Crystal & System & Functional & Remark & Initial-state In 1s core-level shift (CLS) from the mean In binding energy in the defect-free film [eV] & Initial-state In 1s core-level shift (CLS) from the same atom's binding energy in the pristine structure [eV] \\
\hline
amorphous InGaZnO$_4$ quenched at 270 K/ps & In atom (bonded to 6 O; 3.80 Å from the defect) at an O vacancy (charge +2; the missing O was bonded to 1 In, 2 Ga and 1 Zn; nearest metals Ga at 2.1 Å, In at 2.2 Å, Ga at 2.3 Å, Zn at 2.4 Å and Ga at 3.6 Å) & r²SCAN & not checked against measurements; a learned potential made the glass; without the cell's charged background, about 0.2 eV higher per unit of positive charge; with the core hole its sign may differ & 0.38 & 0.37 \\